DFT results

SiFI2* -> SiI2* + F* on δ-Ni2Si(100) with Ni termination, in the b < a < c setting by harmonic transition-state theory on r²SCAN+rVV10//rev-vdW-DF2 (remark: the same calculation in rev-vdW-DF2 missed its lab check on barriers) -> log10 of the forward rate constant in s⁻¹ (200 °C) -5.7, log10 of the forward rate constant in s⁻¹ (300 °C) -2.4, log10 of the forward rate constant in s⁻¹ (400 °C) -0.1
Si(100)-(2×1), with one Cl on each dimer atom, Al atom (in CH3AlCl; bonded to C and Cl, and to Cl of the surface) of reacted AlMe2Cl (split into CH3AlCl2 (with Cl from the slab, with no bond to the surface) and CH3 (on Si)), coverage 0.85 per nm² by r²SCAN ΔSCF on r²SCAN+rVV10 geometries (remark: not checked against measurements; other products may be lower) -> core-level Al 2p3/2 binding-energy shift (relative to Al bonded to 2 C and Cl in gaseous AlMe2Cl) -0.16 eV, initial-state part of the Al 2p3/2 shift (relative to Al bonded to 2 C and Cl in gaseous AlMe2Cl) 1.11 eV, final-state (screening) part of the Al 2p3/2 shift (relative to Al bonded to 2 C and Cl in gaseous AlMe2Cl) -1.27 eV
cubic gold (Fm-3m), substitutional Ir on the Au site at the maximum of the generalized stacking fault energy (GSFE) curve for 1/6[11-2] slip on the (111) plane by RPBE on r²SCAN geometries (remark: not checked against measurements) -> segregation energy (on the site nearest the fault plane, negative if bound) 0.103 eV, segregation energy (on the lowest site near the fault, negative if bound) 0.007 eV
gas-phase electron-impact dissociative ionization CH2OH + e⁻ → H⁺ + HOCH + 2e⁻, parent molecule: hydroxymethyl radical by CCSD(T)//ωB97X-D3(BJ) (remark: not checked against measurements) -> thermochemical threshold energy at 0 K 17.06 eV
the reaction (Cp)* → cyclo[CCHCHCHCH]* + H* on Al-terminated Al3Ti(110) by harmonic transition-state theory on rev-vdW-DF2 (remark: this method missed its lab check on barriers) -> log10 of the forward rate constant in s⁻¹ (200 °C) 3.6, log10 of the forward rate constant in s⁻¹ (300 °C) 5.2, log10 of the forward rate constant in s⁻¹ (400 °C) 6.3, log10 of the backward rate constant in s⁻¹ (300 °C, per site at unit coverages) 9.0
the first intermediate in the aqueous cleavage of the Ge-O bond of GeCl2(OH)-OGeH3 (a cluster model of GeO2) by OH⁻, 3 further explicit waters, etchant at 1 mol/L, associative path; at this point: adduct by ωB97M-V/SMD//B3LYP-D4 -> Ge-O Wiberg bond order (bond to the leaving group) 0.74, intrinsic atomic orbital charge on the central Ge 1.50 e, intrinsic atomic orbital charge on the leaving O -0.92 e
Hg2Cd (I4/mmm), r2SCAN structure by PBEsol + Boltzmann transport with a constant mean free path (remark: not checked against measurements; the lattice has imaginary phonons at 295 K in one or more functionals) -> transverse orbital magnetoresistance Δρ/ρ (averaged over three axes, with field times mean free path at 100 T nm) 2.0 %, transverse orbital magnetoresistance Δρ/ρ (averaged over three axes, with field times mean free path at 1000 T nm) 42 %, longitudinal orbital magnetoresistance Δρ/ρ (averaged over three axes, with field times mean free path at 100 T nm) 1.4 %, longitudinal orbital magnetoresistance Δρ/ρ (averaged over three axes, with field times mean free path at 1000 T nm) 24 %
lone Au adatom on stepped Cu(111) at the B step (triangular microfacet) by transition-state theory on PBEsol with r²SCAN+rVV10's prefactor (remark: the same calculation in r2SCAN+rVV10 missed its lab check on barriers) -> rate per path of hopping along the step's foot (25 °C) 37000 s⁻¹, rate per path of hopping along the step's foot (100 °C) 1.3e+06 s⁻¹, rate per path of hopping along the step's foot (250 °C) 6.9e+07 s⁻¹, rate per path of hopping along the step's foot (400 °C) 6.4e+08 s⁻¹
the aqueous oxidation of the Ga-As bond of Ga(OH)2(H2O)-AsH2 (a cluster model of GaAs) by H2O2, 1 further explicit water, etchant at 1 mol/L, an alternative to the lowest path found, multistep oxidation by ωB97M-V/SMD//B3LYP-D4 (remark: this method missed its lab check; rough, as a constrained structure stands in for a saddle; probably too high, as this functional overestimates saddles with a long O-O bond; the metal has fewer neighbors than in many solids, so may react far more easily than its film; the metal may hold too few waters; ωB97M-V's barriers on metals are below measured ones) -> Gibbs energy barrier at 25 °C (largest rise from the reactants or any minimum reached first) 119.7 kJ/mol
InGaZnO4 (amorphous), O atom (bonded to 4 In; 3.07 Å from the defect) at an O vacancy (charge 0; the missing O was bonded to 1 In, 1 Ga and 2 Zn; nearest metals In at 1.7 Å, Ga at 1.7 Å, Zn at 2.4 Å, Zn at 2.8 Å and In at 3.6 Å) by LAK on r²SCAN geometries (remark: such values missed their lab check; a learned potential made the glass) -> quadrupole coupling C_Q of ¹⁷O -2.21 MHz
4H-SiC (P63mc), interstitial Zn, in the lowest form on its migration path by DFT (r2SCAN) (remark: not checked against measurements) -> relaxation volume (charge +2, Fermi level at the valence band top) 12.5 Å³, relaxation volume (charge +2, Fermi level at the conduction band bottom) 13.2 Å³
O_i defect in amorphous In-Ga oxide, cation ratio In:Ga = 1:5, site that at defect charge 0 hosts a peroxo group, with two O–Ga bonds of 1.99 and 2.07 Å from one O and two of 1.88 and 2.34 Å from the other by HISS (remark: a learned potential made the glass; not checked against measurements, and a related check on crystals missed; one site in one model) -> transition level below conduction band (0/-2) 2.35 eV, transition level above valence band (0/-2) 1.82 eV